Computed values

1. Al3Ti (I4/mmm), 0.2 at.% excess Ti, D022 structure: RPBE + dilute-defect thermodynamics (remark: the same calculation in r2SCAN missed its lab check on diffusion in compounds) effective activation energy at 300 °C of diffusion by the Ti interstitial, formation plus migration (in the basal plane) 4.05 eV